adatom of silicon on the Si-terminated (021) facet of ZrSi2 (C49), non-reconstructed surface by PBEsol + transition-state theory with r2SCAN vibrations (remark: the same calculation in r2SCAN missed its lab check on pure metals' adatoms; another, rearranged cut of this plane is lower; this ideal face wouldn't be stable in equilibrium) -> lg D_defect (D in cm²/s, 300 °C, along [100]) -3.5
InGaZnO4 in P2/m, Sn on Ga's site next to interstitial O, Ga and Zn ordered in rows, charge -1 by r2SCAN -> net Bader charge of one oxygen atom located 1.0 Å from the centre of the defect -1.25 e, average Bader charge of 2 O atoms 2.1 Å from the defect center -1.31 e, net Bader charge of one oxygen atom located 2.2 Å from the centre of the defect -1.30 e, average Bader charge of 2 Zn atoms 2.4 Å from the defect center 1.35 e, net Bader charge of one oxygen atom located 2.6 Å from the centre of the defect -1.31 e, net Bader charge of one oxygen atom located 3.0 Å from the centre of the defect -1.30 e
gallium arsenide (GaAs), As-on-Ga antisite, lowest-energy configuration for each charge state by HSE06 -> relaxation volume of the defect with charge 0 10.9 Å3, rate of change of formation energy with (001) in-plane biaxial tensile strain at charge 0 -56 meV/%, strain coefficient of the formation energy for uniaxial stress along [110], tension positive, charge state q = 0 -28 meV/%
aluminum (Al) in Fm-3m, (111) cleavage with Mo replacing Al atoms at the fracture plane, Mo coverage 3.63 atoms nm⁻² or 1 per 4 primitive 1×1 cells, no net cell charge, cleavage through a 2.30 Å interlayer gap by r2SCAN+rVV10 on r2SCAN geometries (remark: the same calculation in r2SCAN missed its lab check) -> segregation energy per Mo atom from the bulk to the relaxed fracture surface (negative for an embrittler) 0.49 eV, relaxed (W_sep − W_sep,pure)/W_sep,pure 13.1 %
polar orthorhombic (Pca21) ZrO2 with Ti on 25% of the cation sites, stress-free, one quasi-random Zr24Ti8O64 cell by r2SCAN+rVV10 (remark: not checked against measurements) -> ε∞ (mean) 5.38
polar Pca2₁ phase of ZrO2 with 6.25 cat.% Ti, (001) film, -2% biaxial strain, Zr30Ti2O64 SQS cell, single domain, axis 1 = long axis, axis 3 ∥ P (fluorite reference) by LDA (remark: not checked against measurements) -> piezoelectric tensor element e33 -1.17 C m⁻², piezoelectric tensor element e31 -0.79 C m⁻², piezoelectric tensor element e32 -1.98 C m⁻², piezoelectric tensor element e15 -0.06 C m⁻², piezoelectric tensor element e24 0.97 C m⁻²
SiGe (space group F-43m) doped with 2.2×10²⁰ cm⁻³ Ga occupying 0.926% of the Ge sublattice, non-SOC calculation, ordered alloy host at its undoped r2SCAN lattice constants, periodic neutral impurity array by LAK on r2SCAN geometries (remark: not checked against measurements) -> carrier group velocity at the Fermi surface divided by that of the pristine host band, corrected for the array's zone folding 0.99, Bloch character of the unfolded band at the Fermi energy 94 %, Ga contribution to the band at the Fermi level 1.9 %, Fermi-surface band character from the original atom on the dopant site, before substitution 0.5 %
amorphous multicomponent oxide with In, Ga and Zn cations in a mole ratio of 4:2:3, Ga atom (bonded to 4 O; 2.75 Å from the defect) at interstitial H (charge +1; as a hydroxyl; nearest metals Ga at 2.5 Å, In at 2.5 Å, In at 2.6 Å, Ga at 2.7 Å and In at 2.8 Å) by HSE06 on r2SCAN geometries (remark: such values missed their lab check; a learned potential made the glass) -> C_Q(⁷¹Ga) 12.3 MHz
zinc-blende SiGe in F-43m, vacancy of Si next to interstitial F, an ordered alloy, net spin 2 μB at charge -1 and 1 μB at charge -2 by r2SCAN (remark: the same atoms are lower as another defect; the spin is unsure; one charge would lose its carrier to a band; such values missed their lab check) -> structural relaxation energy of the q = -1 state from the atomic positions of the q = -2 state 0.14 eV, Huang–Rhys S of the final charge state -1 after a vertical transition at the geometry of charge state -2 10, accepting-mode phonon energy ħΩ for charge state -1, along the -1/-2 configuration coordinate 14 meV, structural relaxation energy of the q = -2 state from the atomic positions of the q = -1 state 0.13 eV, Huang–Rhys S of the final charge state -2 after a vertical transition at the geometry of charge state -1 9.6, accepting-mode phonon energy ħΩ for charge state -2, along the -1/-2 configuration coordinate 13 meV
AlMe2Cl adsorbed on fluorinated anatase TiO2(101), with 5.2 terminal F and 5.2 bridging F per nm², coverage 0.86 per nm², intact by rev-vdW-DF2//r2SCAN+rVV10 (remark: not checked against measurements; counts from the monomer, though the vapour can be largely dimers; a bond of the surface opens) -> adsorption energy (negative if bound) -0.64 eV
gamma-titanium aluminide by RPBE -> lattice parameter a 2.846 Å, cell length c 4.106 Å; vs measured: TiAl (tetragonal P4/mmm): a = 2.826, c = 4.074 Å (phase in multiphase Dy-doped Ti-Al alloy, XRD Rietveld refinement)
rubidium–tin neutral-atom pair in isolation, lowest-energy state found, separate α and β spatial orbitals by scalar-relativistic r2SCAN -> expectation value of S² at a separation of 0.3 Å 3.79, expectation value of S² at a separation of 0.35 Å 3.77, expectation value of S² at a separation of 0.4 Å 3.75, expectation value of S² at a separation of 0.45 Å 8.76, expectation value of S² at a separation of 0.5 Å 3.76, expectation value of S² at a separation of 0.6 Å 8.75
gaseous Rh(chd), name: (1,3-cyclohexadiene)rhodium by binary-encounter-Bethe (BEB) theory on Hartree-Fock orbitals with an ωB97M-V threshold (remark: not checked against measurements; Hartree-Fock's electronic state may differ from DFT's) -> σ_max (total electron-impact ionization) 20.8 Å², electron energy E_max at peak ionization cross section 74 eV
O vacancy with 2 of its neighboring O swapped for 2 N, near the a-HfO2/a-In2O3 interface, z = 0.0 Å into amorphous HfO2, with z = 0 at interface 1 by HISS (remark: one site in one model; a lower structure may be missing; includes a wider rearrangement of the stack; an unsure charge correction; not checked against measurements) -> ΔE_pass vs. gas-phase N2 and O2 molecules, negative if exothermic, EF at the mid-gap of a-In2O3 5.80 eV
reaction of adsorbed H2 with adsorbed Cl to give adsorbed HCl and adsorbed H on Ru(0001) pre-covered with 6.9 Cl atoms per nm², 1.02 nm² surface supercell by optB88-vdW//rev-vdW-DF2 (remark: the same calculation in rev-vdW-DF2 missed its lab check on clean surfaces' barriers; an adsorbed state may be short-lived) -> ETS − E(separately adsorbed products) 0.82 eV
amorphous oxide of In and Ga in the atomic ratio 1:1, In atom (with a share of the trapped electrons; neighbours O at 2.20, 2.21, 2.24, 2.40 and 2.54 Å; nearest metal Ga at 2.70 Å; 1.65 Å from the defect) at an O vacancy (charge 0; the missing O was bonded to 1 In and 2 Ga; nearest metals Ga at 1.6 Å, In at 1.6 Å, Ga at 2.7 Å, Ga at 3.0 Å and In at 3.2 Å) by r2SCAN (remark: not checked against measurements; a learned potential made the glass; with the core hole its sign may differ) -> ΔEB(In 1s, initial state) with respect to the pristine-film In average 0.20 eV, initial-state contribution to the In 1s binding energy shift, referenced to the same atom with no defect present 0.29 eV
gaseous [Bi(OEt)3]2 by PBE0-D3(BJ) -> magnitude of the dipole moment 1.67 D, highest occupied molecular orbital (HOMO) energy -7.09 eV, calculated HOMO-LUMO separation 5.96 eV, zero-point vibrational energy 1104.1 kJ mol⁻¹, standard entropy S° at 298 K 828 J/(mol K), strongest IR band position (harmonic) 1137 cm-1
amorphous multicomponent oxide with In, Ga and Zn cations in a mole ratio of 1:3:2, O atom (bonded to 2 Ga and 1 Zn at 1.82 to 1.99 Å), undefected host, quenched structure no. 5 by LAK on r2SCAN geometries (remark: such values missed their lab check; a learned potential made the glass) -> ¹⁷O quadrupole coupling C_Q (eQV_zz/h) 4.19 MHz
bare Ta(110), ordered monolayer of the phosphonic acid C18H39O3P (R-PO(OH)2 → RPO3H* + ½ H2, R = octadecyl), 4.35 molecules per nm², 1 per cell by rev-vdW-DF2 (remark: this kind of calculation missed its lab check; such changes were mostly too negative) -> WF shift vs. uncoated substrate -2.46 eV
gaseous RuHCl3, name: trichlorohydridoruthenium by ωB97M-V//ωB97X-D3(BJ) (remark: a ground state's spin is unsure) -> energy change of the cation on relaxation from the neutral geometry (with rearrangement) -0.37 eV, energy of the relaxed anion relative to the anion at the neutral geometry -0.71 eV
the gas-phase ligand exchange TiBr4 + BH3 → TiHBr3 + BH2Br by collision-limit rate theory on CCSD(T)//ωB97X-D3(BJ) (remark: not checked against measurements; no saddle was found, and the real rate may be far lower) -> log10 of the upper-bound bimolecular rate constant in cm³/(molecule·s) at 100 °C (high-pressure limit) -20.3, log10 of the upper-bound bimolecular rate constant in cm³/(molecule·s) at 200 °C (high-pressure limit) -17.5, log10 of the upper-bound bimolecular rate constant in cm³/(molecule·s) at 300 °C (high-pressure limit) -15.7, log10 of the upper-bound bimolecular rate constant in cm³/(molecule·s) at 400 °C (high-pressure limit) -14.4
the reaction CH3NC(CH3)NCH2* → CH3NC(CH3)NCH* + H* on Al/Co-terminated CoAl(110) by rev-vdW-DF2 -> length of the breaking C-H bond in the transition state 1.55 Å, absolute value of the transition-state imaginary frequency, frozen slab 700 cm-1, transition-state net Bader charge of the adsorbate -1.26 e, zero-point energy contribution to the forward activation barrier -0.14 eV
clean Si(001)-2×1, band of the scissor of PH2 bonded to Ge (one mode per cell) at the reacting site after the step PH3(g) → PH2* + H* (at the two atoms of one dimer (bare Ge and bare Ge)), 2.4 nm² cell by rev-vdW-DF2 (remark: the product may have lower forms) -> vibrational frequency in the harmonic approximation 1050 cm-1
Sc3P2 in Pnma, r2SCAN structure, axes b < a < c by HSE06 + Boltzmann transport with a constant mean free path (remark: not checked against measurements) -> transverse ordinary magnetoresistance Δρ/ρ0 (three-axis mean, B × mean free path = 100 T·nm) 1.1 %, transverse ordinary magnetoresistance Δρ/ρ0 (three-axis mean, B × mean free path = 1000 T·nm) 43 %, longitudinal orbital magnetoresistance Δρ/ρ at Bℓ = 100 T nm, averaged over three axes 0.46 %, longitudinal orbital magnetoresistance Δρ/ρ at Bℓ = 1000 T nm, averaged over three axes 15 %
Mg and Zr co-doped wurtzite AlN (4.17% and 4.17% of cation sites, respectively), unstressed, disorder represented by a single Al44Mg2Zr2N48 quasirandom cell by r2SCAN+rVV10 -> cell volume normalised by the number of cation sites 21.28 Å3, c/a lattice parameter ratio 1.591, average internal structural parameter u 0.3835
loss of neutral OH on electron ionization of gas-phase C(OH) to leave C⁺ and 2 free electrons by PBE0-D3(BJ)//ωB97X-D3(BJ) (remark: not checked against measurements) -> thermochemical threshold Eth(0 K) 17.15 eV
a free-standing (010) film of 2 cation layers cut from monoclinic (P21/c) HfO2, bare by r2SCAN+rVV10 (remark: this method missed its lab check; it may have no barrier to the lower form; only metastable) -> relative change in interlayer spacing from the bulk value for cation layers 1 and 2 (layer 1 at the surface, mean of the two faces) -5.4 %
Hf0.5Zr0.5O2 (polar orthorhombic Pca2₁) doped with Zn on 3.12% of the cation sublattice and charge-balanced by vacancies on 1.56% of O sites, σ = 0, Zr16Hf15ZnO63 SQS (one configuration), monodomain, direction 1 = longest axis, direction 3 = +P defined from the fluorite structure by LDA (remark: not checked against measurements) -> elastic constant C11 388 GPa, elastic constant C22 388 GPa, elastic constant C33 383 GPa, elastic constant C23 134 GPa, elastic constant C13 127 GPa, elastic constant C12 157 GPa
silicon-rich hydrogenated amorphous silicon nitride (SiN:H) with 13% H (modelled as Si52N56H16), reaction Si-N + H2O → Si-OH + H-N of one molecule with one Si-N bond, at one 1.75 Å bond picked for a low transition state, with the attacked Si bonded to 3 N and 1 Si, and the leaving N to 1 H and 2 Si at angles of 109° and 123° to the bond by rev-vdW-DF2 on r2SCAN+rVV10 geometries (remark: not checked against measurements; the glass is a bond-switching model) -> insertion energy of the intact molecule from the gas phase to a site beside the bond in the empty glass -0.52 eV
gaseous SiMe(OMe), name: methoxo(methyl)silicon by CCSD(T)//ωB97X-D3(BJ) (remark: not checked against measurements; more diffuse functions might bind the anion more; the ion is at best metastable) -> electron affinity E(optimized neutral) − E(optimized anion) 0.09 eV, E(neutral) − E(anion) at the anion's equilibrium geometry 0.25 eV
a single Mo adatom on one layer of pseudomorphic Ir on Cu(111) by r2SCAN+rVV10 (remark: the added element's arrangement is assumed) -> energy change on swapping places with a surface atom 0.208 eV
reaction Co(tmeda)Cl2* → CoCl2* + tmeda* on Co/Si-terminated CoSi(100), tmeda: tetramethylethylenediamine by RPBE//rev-vdW-DF2 (remark: no saddle, and the path may rise further; the top lies below the separated reactants or products) -> barrier along the proposed path, relative to the adsorbed reactant -0.05 eV, barrier along the proposed path, relative to the gas-phase reactant -1.20 eV